First-principles data

Formula; Symmetry; Case; Theory; Remark; Result
Mo(110)-(2×1) with 0.5 ML of O in threefold hollow sites; -; N atom (bonded to 5 Mo of the surface) of reacted NF3 (split into N (on Mo) and 3 × F (on Mo)), coverage 0.89 per nm²; r²SCAN ΔSCF on r²SCAN+rVV10 geometries; "not checked against measurements; other products may be lower"; "ΔBE(N 1s) vs. N bonded to 3 F in gas-phase NF3, after adding the work function Φ of the adsorbate-free surface -11.78 eV; N 1s binding-energy shift excluding final-state relaxation, with the pre-adsorption surface work function added (reference: N bonded to 3 F in gas-phase NF3) -6.45 eV; core-hole screening part of ΔE_B(N 1s) relative to N coordinated by 3 F in NF3(g), with the adsorbate-free work function Φ added -5.33 eV"
reaction RuSi(s) + SiH2Cl2(g) → 1/2 Ru2Si3(s) + 1/2 SiCl4(g) + H2(g); -; -; r²SCAN+rVV10//rev-vdW-DF2; not checked against measurements; "E_elec(products) − E_elec(reactants) -0.33 eV; free energy change of the reaction at 200 °C, 1 bar of each gas -0.50 eV; free energy change of the reaction at 300 °C, 1 bar of each gas -0.53 eV; free energy change of the reaction at 400 °C, 1 bar of each gas -0.56 eV"
a-InGaO (In:Ga = 1:1); -; O atom (bonded to 1 In and 2 Ga at 1.82 to 2.18 Å), defect-free, quenched sample 3; r²SCAN with semicore states; "such values missed their lab check; a learned potential made the glass"; NQCC C_Q for ¹⁷O 4.63 MHz
reaction Rh(acac)(cod)* → Rh(cod)* + acac* on Rh(111) precovered with 1.3 acac per nm²; -; 1.57 nm² cell, acac: acetylacetonate, cod: 1,5-cyclooctadiene; rev-vdW-DF2; this method missed its lab check on clean surfaces' barriers; "forward activation barrier from the adsorbed reactant 0.39 eV; apparent activation barrier, referenced to the gas-phase reactant -1.98 eV"
gas-phase reaction SiF2(OH)2 → SiF2(OH) + OH; -; -; ωB97M(2)//PBE0-D3(BJ); not checked against measurements; ΔH_diss(298 K) of the bond 577.5 kJ mol⁻¹
Ge–H bond oxidation in GeH(GeH3)2-H (germanium cluster model) by aqueous H2O2; -; no further explicit waters, etchant at 1 mol/L, one-step oxidation; ωB97M-V/SMD//B3LYP-D4; this method missed its lab check; "ΔG_RC relative to isolated reactants (T = 25 °C) 23.2 kJ mol⁻¹; product-complex free energy at 25 °C, referenced to the free reactants -341.1 kJ mol⁻¹"
tetragonal diplatinum silicide; I4/mmm; hop of a host Si atom into an adjacent Si vacancy, 3.95 Å jump with fractional vector -1, 0, 0; r²SCAN + a wind-force scattering model; "this method missed its lab check; its sign is often wrong in transition metals; the jump passes through an intermediate minimum"; electron-wind coefficient K = Z*_wind ρ for current along the jump (negative for a push along the electron flow) -84 micro-ohm cm
cubic diamond (carbon); -; substitutional S (SC), neutral; HSE06 (partly with r²SCAN force constants) + T-matrix; "not checked against measurements; from a small supercell, whose images affect the defect strongly; the force constants are rough"; frequency of resonant phonon scattering 9.3 THz
substitutional fluorine impurity (F_O) in low-density (5.24 g cm⁻³) amorphous InGaZnO4; -; at an O site originally bonded to Ga at 1.82 Å, In at 2.15 Å, In at 2.19 Å; HISS; "a learned potential made the glass; not checked against measurements; one site in one model"; "O-vacancy filling reaction energy vs. ½F2 (q_empty = 0, q_filled = +1, E_F at CBM, favorable below zero) -4.94 eV; O-vacancy filling reaction energy vs. ½F2 (q_empty = +2, q_filled = +1, E_F at CBM, favorable below zero) -6.31 eV"
a-GaZnO (Ga:Zn = 1:5); -; "Ga atom (neighbours O at 1.81, 1.83 and 1.91 Å; H at 1.59 Å; nearest metal Zn at 2.87 Å; 1.59 Å from the defect) at an O vacancy holding one H (charge +1; as H on metal; the missing O was bonded to 2 Ga and 1 Zn; nearest metals Ga at 1.7 Å, Zn at 1.8 Å, Ga at 3.0 Å, Zn at 3.5 Å and Zn at 3.5 Å)"; LAK ΔSCF on r²SCAN geometries; "not checked against measurements; a learned potential made the glass; includes a lasting rearrangement of the glass; without the cell's charged background, about 0.2 eV higher per unit of positive charge"; XPS chemical shift ΔE_b of the Ga 2p level relative to its mean in the defect-free film 0.15 eV
amorphous SiO2 bearing 4.1 OH groups per square nanometer; -; "N atom (in C8H25N4Sn; bonded to 2 C and Sn; accepting an H bond from O) of reacted Sn(NMe2)4 (turned into C8H25N4Sn (with H from the slab, on O)), coverage 0.69 per nm²"; PBEsol ΔSCF on r²SCAN+rVV10 geometries; "its lab check passed, but had no case like this; one small patch, and a learned potential made the glass; the surface is metastable, as it has a lower form; other products may be lower"; N 1s core-electron binding energy (CEBE) from the adsorbate-free substrate's vacuum level on a scale anchored to one measured line 404.48 eV
one Hf atom on free-standing graphene with a divacancy whose 4 rim atoms are each terminated by one H; -; -; RPBE on r²SCAN+rVV10 geometries; "the same calculation in r2SCAN+rVV10 missed its lab check; a lower state that displaces an atom of the sheet isn't counted"; "binding energy at the most stable site, relative to the free atom (positive = bound) 2.85 eV; energy relative to an adatom on the pristine sheet at its deepest site -1.96 eV"
Mo in place of one Si atom 4.5 Å below the Si-terminated hexagonal MoSi2(10-11) surface; -; -; rev-vdW-DF2; -; "height h of Mo above the top atoms of the bare surface -4.53 Å; deviation of the molybdenum atom from the regular lattice position 0.07 Å; r(Mo–Mo) to the nearest neighbouring Mo atom 2.61 Å; nearest Mo–Si separation 2.63 Å; q_Bader(Mo) 0.29 e; maximum displacement of the host atoms 0.10 Å"
CH3NH2* → CH3* + NH2* on N/Ti-terminated TiN(100); -; -; RPBE//rev-vdW-DF2; -; "forward activation barrier from the adsorbed reactant 2.08 eV; apparent activation barrier, referenced to the gas-phase reactant 1.72 eV"
a-InGaO (In:Ga = 1:5); -; "O atom (bonded to 1 In and 3 Ga; 2.59 Å from the defect) at interstitial H (charge -1; as H on metal; nearest metals Ga at 1.7 Å, In at 2.0 Å, Ga at 3.1 Å, Ga at 3.2 Å and Ga at 3.2 Å)"; HSE06 on r²SCAN geometries; "such values missed their lab check; a learned potential made the glass; usually not the lowest form at this charge; includes a lasting rearrangement of the glass; the sign means little, as η is near 1"; NQCC C_Q for ¹⁷O 1.67 MHz
H-covered Si(001)-2×1; -; reaction SnCl2(g) + H* → SnHCl2* (insertion in a surface bond) at a surface Ge atom next to Ge, 2.36 nm² cell; rev-vdW-DF2//r²SCAN+rVV10; not checked against measurements; "energy change on reactant adsorption (adsorbed minus separated) -0.63 eV; energy change on forming the product from the separated reactants -0.45 eV"
short-circuited capacitor of tetragonal P4mm KNbO3(001) with Ir-terminated IrAl(001) electrodes; -; 17 cation planes thick, ending in KO, CsCl-type IrAl strained to fit the film, abrupt single-domain model; r²SCAN+rVV10; "not checked against measurements; the electrode is strained by up to 6.1%; carriers spilled into the film in r2SCAN+rVV10, so barriers and fields reflect a pinned band edge, not the interface"; fraction of the bulk out-of-plane polarization retained at the center of the film 74 %
amorphous HfO2 surface bearing 6.7 OH groups per nm²; -; "reaction O-[C5H13O2Si]* + Hf(OtBu)4 → O-Hf(OtBu)3* + [C5H13O2Si]OtBu* (Hf(OtBu)4 = tetrakis(tert-butoxo)hafnium) at a full inhibitor layer of trimethoxy(propyl)silane (bound by Si(nPr)(OMe)3 + H* → SiC5H13O2* + CH4O; 2.5 per nm²), 1.19 nm² cell"; optB88-vdW//r²SCAN+rVV10; "not checked against measurements; a higher saddle may lie on the way; an unconfirmed saddle; crowded by its periodic images; one patch of a glass that a learned potential made"; activation energy E_a referenced to the adsorbed state 3.19 eV
zinc-blende boron phosphide; F-43m; -; HSE06 (partly with r²SCAN force constants) + Boltzmann transport (3- and 4-phonon and isotope scattering); only informally compared with measurements; "κ_lat at 300 K with boundary scattering (L = 20 nm) 35.2 W/mK; κ_lat at 300 K with boundary scattering (L = 100 nm) 112 W/mK; κ_lat at 300 K with boundary scattering (L = 1000 nm) 305 W/mK"
LiCu2Sn; P63/mmc; r2SCAN structure; LAK; -; "a-axis ρ₀λ figure of merit in the constant-mean-free-path approximation 14.1 ×10⁻¹⁶ Ω m²; ρ₀λ product along c (constant mean free path approximation) 12.1 ×10⁻¹⁶ Ω m²; ρ_0λ from the directionally averaged conductivity in the constant-mean-free-path approximation 13.4 ×10⁻¹⁶ Ω m²"
amorphous In-Ga oxide (In:Ga = 3:1); -; "O atom (bonded to 2 In and 1 Ga; 3.59 Å from the defect) at interstitial H (charge -1; as H on metal; nearest metals In at 1.8 Å, In at 2.2 Å, In at 2.5 Å, In at 3.0 Å and In at 3.1 Å)"; HSE06 on r²SCAN geometries; "such values missed their lab check; a learned potential made the glass; usually not the lowest form at this charge"; NQCC C_Q for ¹⁷O 6.02 MHz
rock-salt ZrN; Fm-3m; Sc on Zr's site; PBEsol; not checked against measurements; isotropic elastic dipole (positive for lattice expansion) -2.3 eV
Σ29 (423)[11-2] symmetric tilt grain boundary in fluorite NiSi2; -; -; r2SCAN; not checked against measurements; "GBE 1.02 J/m²; excess volume per unit area 0.40 Å"
silicon-rich amorphous SiN:H containing 13 at.% hydrogen (modeled as Si52N56H16); -; reaction Si-Si + HF → Si-F + H-Si of one molecule with one Si-Si bond, at one 2.34 Å bond picked as typical, with the attacked Si bonded to 3 N and 1 Si, and the leaving Si to 3 N and 1 Si at angles of 94°, 101° and 129° to the bond; r²SCAN on r²SCAN+rVV10 geometries; "barely checked against measurements; the glass is a bond-switching model; other bonds change too; probably about 0.2 eV too low, to judge by coupled cluster on molecules; the highest of 2 saddles"; "energy of the transition state with respect to the separated reactants (free molecule and glass) 1.85 eV; E_a (from the molecule's lowest state next to the bond) 2.03 eV"
gas-phase reaction GeCl2(thf) → GeCl2 + THF; -; thf: tetrahydrofuran; a collision-limit estimate on PBE0-D3(BJ); not checked against measurements; "maximum possible log10 k∞ at 200 °C, k∞ in s⁻¹ 10.3; maximum possible log10 k∞ at 300 °C, k∞ in s⁻¹ 11.7; maximum possible log10 k∞ at 400 °C, k∞ in s⁻¹ 12.7"
a (001) superlattice of rutile TiO2 and GeO2; -; 5 and 1 cation planes in turn, stress-free; HSE06 on r²SCAN+rVV10 geometries; not checked against measurements; reaction energy for formation from 0.833 TiO2 (rutile) + 0.167 GeO2 (rutile) 42.2 meV per formula unit
gaseous GaPhCl2; -; name: dichloro(phenyl)gallium; ωB97M-V//ωB97X-D3(BJ); not checked against measurements; "IE_v 9.61 eV; adiabatic ionization energy 9.29 eV; vertical EA 0.20 eV; AEA 1.27 eV; vertical electron detachment energy of the anion 2.48 eV"
amorphous In-Ga-Zn oxide (In:Ga:Zn = 3:1:2); -; "O atom (bonded to 2 In and 1 Ga; 3.11 Å from the defect) at interstitial H (charge -1; as H on metal; nearest metals In at 1.7 Å, Ga at 2.9 Å, In at 3.0 Å, In at 3.4 Å and In at 3.4 Å)"; r2SCAN; "such values missed their lab check; a learned potential made the glass; usually not the lowest form at this charge"; "NQCC C_Q for ¹⁷O 4.64 MHz; EFG asymmetry parameter η 0.41"
amorphous In-Ga-Zn oxide (In:Ga:Zn = 1:3:2); -; "O atom (bonded to 1 In and 2 Ga; 3.20 Å from the defect) at interstitial H (charge -1; as a hydroxyl; nearest metals Ga at 2.4 Å, Ga at 2.5 Å, Ga at 2.5 Å, Ga at 2.7 Å and In at 3.3 Å)"; r2SCAN; "such values missed their lab check; a learned potential made the glass; it may ionize in a larger cell; metals trap two of the electrons, and in HSE06 such forms are almost never as stable as charge +1"; "NQCC C_Q for ¹⁷O 5.90 MHz; EFG asymmetry parameter η 0.46"
bare W(110); -; "reaction TaCl5 → TaCl4* + Cl* at a full inhibitor layer of (dimethylamino)trimethylsilane (bound by SiMe3(NMe2) → SiC5H14N* + ½ H2; 2.0 per nm²), 1.48 nm² cell"; rev-vdW-DF2//r²SCAN+rVV10; "not checked against measurements; the inhibitors move aside, over an unknown barrier"; reaction energy to the adsorbed products, relative to the separated reactants -3.00 eV
α-PbO2-type TiO2 with 1 Ge for Ti in 16 formula units; -; stress-free; r²SCAN+rVV10; "this method missed its lab check; these methods wrongly put other TiO2 phases below rutile; the α-PbO2-type cell's phonons weren't tested"; total-energy difference (this phase minus rutile) -22.5 meV per formula unit
the C54 TiSi2(001) / rock-salt TiN(001) junction; -; listed from the bottom up, matched at 7:15 surface cells, strained by up to 1.5%, each crystal's close-packed rows turned from the last one's by 2°, with a the shortest axis and c the longest; PBEsol; "the same calculation in r2SCAN missed its lab check; an idealized interface; a lower structure may exist"; interfacial work of adhesion between the TiSi2 underlayer and the TiN overlayer 1.54 J/m²